magnesium scandium oxide (MgSc2O) (R3m) by DFT (r2SCAN) (remark: without LO-TO splitting) => top optical phonon 431 cm⁻¹
rubidium calcium thorium oxide (Rb2CaThO4) (P2/m), +3.6% biaxial (010) strain at constant perpendicular cell length by DFT (r2SCAN) => lowest optical phonon at the zone centre (negative if imaginary) 31.52 cm⁻¹, mean electronic relative permittivity 3.275, long-wavelength refractive index (mean over directions) 1.810
silver copper titanium sulfide (Ag2Cu2TiS4) (I-42m) by DFT (r2SCAN) => volume 19.8 Å³ per atom
PbHg3S4 (I-42m) by PET-MAD-S 1.6 (machine-learned potential) => energy of formation -0.27 eV per atom
MoNa3O3F3 (R3), (0001) in-plane biaxial strain of -4.5% by hybrid DFT (HSE06) => calculated band gap 5.62 eV
cesium zinc bismuth arsenide (CsZn4BiAs2) (P4/mmm), uniaxial ε_[001] = +2%, ε_⊥ = 0 by DFT (PBEsol) => density of states within about 0.2 eV of the Fermi level 0.169 states/eV per atom, energy relative to the unstrained cell 1.458 meV/atom, uniaxial stress, positive in tension 0.896 GPa
intermetallic MnCoPtNi (Pmmm), (001) in-plane biaxial strain of -1.5% by DFT (PBEsol) => density of states within about 0.2 eV of the Fermi level 1.103 states/eV per atom, mean Fermi velocity 2.734 10⁵ m/s, spin polarisation near the Fermi level 37.72 %, largest spin moment on one atom 2.809 μB, energy relative to the unstrained cell 6.120 meV/atom, mean in-plane stress, positive in tension -5.636 GPa
La4Pd3PtBi4 (P-43m) by DFT (PBEsol) => volume 26.8 Å³ per atom
silver indium telluride (AgInTe2) (R3m) by MACE-MPA-0 (machine-learned potential) => energy of formation -0.27 eV per atom [lab value: AgInTe2 (I-42d): formation enthalpy = -123 kJ/mol]
Mg3CdS4 (P-4m2) by PET-OMAD-S (machine-learned potential) => lowest optical phonon at the zone centre (negative if imaginary) 58.18 cm⁻¹
intermetallic BaAgZnIn (R3m) by hybrid DFT (HSE06) (remark: without LO-TO splitting) => top optical phonon 152 cm⁻¹
CsHS (P21/m) by DFT (r2SCAN) (remark: without LO-TO splitting) => top optical phonon 2661 cm⁻¹